Calculated properties

crystal & space group & case & measured & functional & remark & result \\
\hline
HfCoSi & Pnma & (010) surface, 9.5 Å film & - & DFT-HSE06 & - & vacuum work function 4.5 eV \\
marcasite-type RuN$_2$ & - & - & - & PBEsol+DMFT & - & computed bandgap 0.0 eV \\
Al1 As5 B1 Ga3 & Cm, #8 & (010) face, 5.8 Å slab & - & DFT-HSE06 & - & IP 5.5 eV \\
intermetallic Co$_5$Ga$_4$Al & P4/mmm, #123 & (101) face, 11.1 Å slab & - & DFT (LDA) & doubtful: it includes the strain energy of another functional's geometry & γ$_{surf}$ 3.1 J/m2 \\
La1 O4 P1 & P6$_2$22, #180 & Si on the P site (Si$_\text{P}$), sublattice concentration 1/6 & - & DFT-r2SCAN & - & cell spin magnetic moment 1 Bohr magnetons; largest single-site spin moment (m$_{max}$) 0.182 Bohr magnetons \\
VNbO4 & P-421m & - & - & DFT-r2SCAN & - & ΔE$_f$ -2.9 eV per atom \\
cesium thallium chloride (Cs$_4$TlCl$_5$) & I4, #79 & neutral native Tl interstitial (Tl$_\text{i}$), 40-atom supercell, referenced to the pure elements & - & DFT-r2SCAN & - & ΔE$_f$ 1.5 eV \\
intermetallic PtCu$_3$ & P6$_3$/mmc, #194 & - & - & DFT-HSE06 & - & D(E) averaged from about 0.2 eV below to about 0.2 eV above E$_F$ 0.240 states/eV per atom \\
tantalum niobium tungsten carbide (TaNb$_2$WC$_4$) & R3m, #160 & - & - & HSEsol & - & computed bandgap 0.0 eV \\
CsRb3Cd2Pb2 & Pm & - & - & DFT-HSE06 & - & mixing enthalpy with respect to Cmcm Cs$_2$CdPb and Cmcm Rb$_2$CdPb 2.387 meV per atom \\
barium strontium aluminum oxide (Ba$_2$SrAlO) & P4/mmm, #123 & - & - & DFT-PBEsol & - & D(E) averaged from about 0.4 eV below to about 0.4 eV above E$_F$ 0.673 states/eV per atom; polycrystalline shear modulus in the Voigt-Reuss-Hill approximation 22.44 GPa; polycrystalline Young's modulus (Hill) 56.34 GPa; max. Γ phonon freq. (computed cell) 229.1 cm^-1; Poisson's ratio from the Hill-averaged bulk and shear moduli 0.255; isotropic aggregate V$_P$ 3.880 km s⁻¹ \\
Sc2SbBi & P63/mmc & - & - & DFT (LDA) & - & D(E) averaged from about 0.4 eV below to about 0.4 eV above E$_F$ 0.291 states/eV per atom \\
Al4 As1 P3 & Amm2, #38 & neutral As vacancy (V$_\text{As}$), 32-atom supercell, referenced to the pure elements & - & DFT-HSE06 & doubtful: it includes the strain energy of another functional's geometry & ΔE$_f$ 4.5 eV \\
intermetallic IrPd$_8$ & I4/mmm, #139 & (001) face, 7.7 Å slab & - & DFT-PBEsol & - & γ$_{surf}$ 2.0 J/m2 \\
Heusler MnRh$_2$Al & - & - & - & DFT-PBEsol & - & net magnetic moment μ 1.0 Bohr magnetons per atom \\
L12 FePt$_3$ & Pm$\bar{3}$m, #221 & - & a = 3.87 Å (L1_2) & DFT-r2SCAN & not the ground state & a 3.889 Å \\
Al2 As2 Ga2 P1 Sb1 & P1, #1 & - & - & DFT-HSE06 & - & Al–neighbour distance averaged over the 4 closest atoms 2.487 Å \\
intermetallic BaSr$_2$Cu & R3m, #160 & Na on the Sr site (Na$_\text{Sr}$) (site 1 of 2), sublattice concentration 1/14 & - & DFT-HSE06 & - & substitution energy E$_{sub}$ 0.5 eV \\
chromium ruthenium silicide (CrRu$_5$Si$_4$) & P4/mmm, #123 & - & - & PET-OMat-S (machine-learned potential) & not the ground state & elastic stiffness constant C$_{44}$ 97.50 GPa; Poisson's ratio from the Hill-averaged bulk and shear moduli 0.289; isotropic aggregate V$_P$ 6.704 km s⁻¹; shear sound speed (polycrystalline) 3.653 km s⁻¹; Debye temperature derived from elastic moduli 519.6 K \\
intermetallic Nb$_5$Ga$_3$ & - & (101) surface slab, thickness of about 11 Å, with substitution of the outermost Nb by W & - & DFT-PBEsol & - & vacuum work function 4.4 eV \\
Ta2Mo5 & R-3m & (0001) surface, 12.8 Å film & - & r2SCAN+SOC & - & vacuum work function 3.9 eV \\
C2 Si1 Ta1 Ti2 & P$\bar{3}$m1, #164 & neutral native C interstitial (C$_\text{i}$), cell size N$_{atoms}$ = 48 & - & DFT-r2SCAN & - & maximum host-atom displacement 0.078 Å \\
Na2 O6 Si1 Te1 & R3, #146 & neutral Te vacancy (V$_\text{Te}$), cell size N$_{atoms}$ = 40 & - & DFT-PBEsol & - & largest single-site spin moment (m$_{max}$) 0.686 Bohr magnetons \\
calcium rhodium gallium silicide (CaRh$_2$GaSi) & P4/nmm, #129 & - & - & r2SCAN+SOC & - & ΔE$_f$ -0.9 eV per atom \\